DFT results

rev-vdW-DF2 run on Sn on W's site beside an adatom of H in free-standing monolayer 2H-WS2 (remark: the same atoms are lower as another defect; not checked against measurements) finished: binding energy (positive if they attract) (between neutral defects) = 1.69 eV
DFT-HSE06 run on V_O + 2 H near the a-SiO2/a-InGaZnO4 interface, a-InGaZnO4 side of interface 2, d = 2.2 Å (remark: one site in one model; shallow levels aren't counted; the passivant doesn't stay bonded at the defect; a nearby site is lower; a lower state of another sort isn't counted; includes a wider rearrangement of the stack) finished: stable charge across the gap of amorphous InGaZnO4 = 4 e